1. clean ruthenium (0001) surface, HfCl4 adsorbed on a full inhibitor layer of butanethiol (bound by BuSH → C4H9S* + ½ H2; 5.7 per nm²), 1.57 nm² periodic slab model: r²SCAN+rVV10 (remark: not checked against measurements) adsorption energy for molecular (undissociated) adsorption, negative if favourable -0.38 eV
2. wurtzite AlN alloyed with Er at 50% of the cation sites, cell and ions relaxed to zero stress, single Al24Er24N48 SQS cell: DFT-LDA (remark: the same calculation in r2SCAN+rVV10 missed its lab check) thickness coupling coefficient kt² 26.2 %